Computed values

GGA-PBE gives SnSiO4 (C2) (remark: doubtful) a hole effective mass (harmonic mean over directions) of 6.556 m0. GGA-PBEsol predicts that V$_{6}$GaGe (Pm$\bar{3}$, No. 200) (-1% biaxial strain in the (001) plane) has a net spin moment of 0.00 μB per atom.